Simulation summary

| formula | symmetry | method | absorption cross section per particle volume (C_abs/V) for a small sphere immersed in water, 400 to 700 nm [μm²/μm³] | absorption cross section per particle volume (C_abs/V) for a small sphere immersed in water, 700 to 1350 nm [μm²/μm³] |
|---|---|---|---|---|
| orthorhombic zirconium silver carbide Zr₂AgC | No. 63 | r2SCAN meta-GGA | 18 | 5.8 |
| NiIrPt2 | Cmmm | r2SCAN meta-GGA | 11 | 2.4 |
| tetragonal calcium rhodium iridium arsenide Ca₂Rh₃IrAs₄ | No. 115 | r2SCAN meta-GGA | 24 | 6.4 |
| RhIr2Ga8 | C2/m | r2SCAN meta-GGA | 12 | 5.0 |
| tetragonal platinum aluminum silicide Pt₂AlSi | No. 99 | r2SCAN meta-GGA | 11 | 6.8 |
| hexagonal intermetallic Ni₂Cu₃Zn₃ | No. 189 | r2SCAN meta-GGA | 19 | 4.8 |
| hexagonal intermetallic Mg₁₄ZrNi | No. 187 | r2SCAN meta-GGA | 12 | 2.7 |
| cubic erbium iridium germanide Er₄Ir₇Ge₆ | No. 229 | r2SCAN meta-GGA | 7.8 | 3.0 |
| tetragonal barium gold aluminum germanide Ba₂AuAl₄Ge₃ | No. 115 | r2SCAN meta-GGA | 14 | 4.7 |
| Sr4RhAu | P4/mmm | r2SCAN meta-GGA | 41 | 5.6 |
| orthorhombic tantalum tin antimonide Ta₁₂Sn₃Sb | No. 47 | r2SCAN meta-GGA | 11 | 4.3 |
| tetragonal intermetallic La₄In | No. 87 | r2SCAN meta-GGA | 15 | 3.5 |
| Ba3Mg2Ag2Au4 | P-3m1 | r2SCAN meta-GGA | 34 | 6.3 |
| monoclinic barium magnesium indium antimonide Ba₂MgIn₂Sb₄ | No. 12 | r2SCAN+rVV10 | 11 | 9.1 |
| orthorhombic intermetallic La₂Pd₂Pt | No. 71 | r2SCAN meta-GGA | 15 | 7.1 |
| cubic neodymium magnesium carbide Nd₆Mg₂₃C | No. 225 | r2SCAN meta-GGA | 13 | 4.0 |
| tetragonal intermetallic FeIr₃Al₄ | No. 139 | r2SCAN meta-GGA | 15 | 9.2 |
| YAl8 | I4/mmm | r2SCAN meta-GGA | 5.8 | 1.9 |
| monoclinic lanthanum aluminum germanide La₃Al₄Ge₂ | No. 12 | r2SCAN meta-GGA | 15 | 4.5 |
| tetragonal zirconium ruthenium iridium boride ZrRu₂IrB | No. 123 | r2SCAN meta-GGA | 5.0 | 4.9 |
| monoclinic intermetallic MgAg₂Ga₂ | No. 12 | r2SCAN meta-GGA | 10 | 2.4 |
| Ni21SnB20 | Pm-3m | r2SCAN meta-GGA | 21 | 4.5 |
| cubic CmAs | No. 225 | r2SCAN+rVV10 | 11 | 5.4 |
| hexagonal intermetallic Re₃Tc | No. 194 | r2SCAN meta-GGA | 8.9 | 4.1 |
| monoclinic intermetallic Y₂Zn₃Ga₂ | No. 12 | r2SCAN meta-GGA | 14 | 6.1 |
| monoclinic intermetallic TaIr₂ | No. 12 | r2SCAN meta-GGA | 7.4 | 3.5 |
| tetragonal manganese platinum antimonide MnPt₅Sb | No. 123 | r2SCAN meta-GGA | 12 | 3.5 |
| orthorhombic intermetallic TaRh₂ | No. 62 | r2SCAN meta-GGA | 8.4 | 4.1 |
| tetragonal intermetallic TaPt₅Zn₄ | No. 123 | r2SCAN meta-GGA | 19 | 4.3 |
| monoclinic scandium palladium germanide Sc₂PdGe₃ | No. 8 | r2SCAN meta-GGA | 13 | 4.9 |
| monoclinic yttrium nickel carbide Y₄Ni₃C₅ | No. 12 | r2SCAN meta-GGA | 22 | 6.6 |
| InSnSb | P3m1 | r2SCAN+rVV10 | 7.1 | 1.8 |